Simulation summary

MgO (Fm-3m), interstitial N, in the growth that favours it most, with chemical potentials relative to the elements of -1.03 eV for N / r²SCAN with HSE06 band edges (remark: a lower state may be missing; an unsure finite-size correction; not checked against measurements) / formation energy with Fermi level at valence band top (charge +3) 4.30 eV
CaF2 (Fm-3m, no. 225), W atom occupying a Ca lattice site, Δμ_i = 0 for all elements, relative to the elemental phases / hybrid DFT (HSE06) (remark: a hybrid suits this metal reservoir poorly; not checked against measurements) / formation energy with Fermi level at valence band top (charge 0) 10.63 eV
hexagonal BN, Na interstitial defect, dopant-favourable growth limit, μ_Na − μ_Na(elemental) = 0 eV / r²SCAN+rVV10 with HSE06 band edges (remark: a lower state may be missing; not checked against measurements) / formation energy with Fermi level at valence band top (charge +1) -1.99 eV / formation energy with Fermi level in mid gap 0.77 eV
alpha-As2Te3 (C2/m), W on As's site, on the 4i site with 6 Te neighbours at a mean 2.87 Å, in the growth that favours it most, with chemical potentials relative to the elements of -0.32 eV for W and 0 eV for As / r²SCAN+rVV10 with HSE06 band edges (remark: not checked against measurements) / formation energy with Fermi level at valence band top (charge +3) 0.45 eV / formation energy with Fermi level at valence band top (charge +2) 0.61 eV / formation energy with Fermi level at valence band top (charge +1) 0.80 eV / formation energy with Fermi level in mid gap 1.18 eV